DFT results

According to r²SCAN, AlTiTaN4 (space group I-4m2) has a magnetic moment of 0.00 μB/atom.